DFT results

With r2SCAN+U, we obtain for BaSrNiO$_4$ (space group I4mm, No. 107) a mean Bader charge (Ba) of 1.54 e, a mean Bader charge (Sr) of 1.60 e, a mean Bader charge (Ni) of 1.46 e and a mean Bader charge (O) of -1.15 e.
With r²SCAN, we obtain for FeNi2 (space group Cm) a mean Bader charge (Fe) of 0.32 e and a mean Bader charge (Ni) of -0.16 e.
Calculations on MgZr$_3$O (space group Cmcm, No. 63) with r²SCAN yield a mean Bader charge (Mg) of 1.36 e, a mean Bader charge (Zr) of 0.05 e and a mean Bader charge (O) of -1.51 e.
Calculations on Sb2AsSe (space group Cm) with r2SCAN+rVV10 yield a mean Bader charge (Sb) of 0.54 e, a mean Bader charge (As) of -0.45 e and a mean Bader charge (Se) of -0.64 e.
With r²SCAN, we obtain for YSc2Rh (space group Immm) a mean Bader charge (Y) of 0.84 e, a mean Bader charge (Sc) of 0.97 e and a mean Bader charge (Rh) of -2.77 e.
Calculations on LaY2Ru (space group Cmcm) with r²SCAN yield a mean Bader charge (La) of 0.58 e, a mean Bader charge (Y) of 0.97 e and a mean Bader charge (Ru) of -2.52 e.
With r²SCAN, we obtain for Nb$_6$Mn$_5$Fe (space group Immm, No. 71) a mean Bader charge (Nb) of 0.73 e, a mean Bader charge (Mn) of -0.73 e and a mean Bader charge (Fe) of -0.74 e.
With r2SCAN+rVV10, we obtain for LuSeAt (space group Pmmn) a mean Bader charge (Lu) of 1.89 e, a mean Bader charge (Se) of -1.29 e and a mean Bader charge (At) of -0.60 e.
Calculations on C$_{10}$H$_{13}$NO$_5$ (space group P$\bar{1}$, No. 2) with r2SCAN+rVV10 yield a mean Bader charge (C) of 0.27 e, a mean Bader charge (H) of 0.38 e, a mean Bader charge (O) of -1.27 e and a mean Bader charge (N) of -1.39 e.
Calculations on La$_8$IrAu$_2$C (space group P$\bar{1}$, No. 2) with r²SCAN yield a mean Bader charge (La) of 0.99 e, a mean Bader charge (Ir) of -2.34 e, a mean Bader charge (Au) of -1.80 e and a mean Bader charge (C) of -1.97 e.
Calculations on P2-type NaCoO$_2$ with r2SCAN+U yield a mean Bader charge (Na) of 0.86 e, a mean Bader charge (Co) of 1.47 e and a mean Bader charge (O) of -1.17 e.
With r²SCAN, we obtain for WNiIr2 (space group Pmmm) a mean Bader charge (W) of 1.12 e, a mean Bader charge (Ni) of 0.18 e and a mean Bader charge (Ir) of -0.65 e.